Simulation summary

1. orthorhombic Y2CuSi3 (space group Fmmm): r²SCAN permittivity at 633 nm (ε1) 5.2, permittivity at 633 nm (ε2) 27